Simulation summary

HSE06 run on hafnium oxide (space group Pca21, No. 29), magnesium substituting for hafnium adjacent to silicon substituting for hafnium finished: magnetic moment (q = -2) = 0 Bohr magnetons, magnetic moment (q = -3) = 1 Bohr magnetons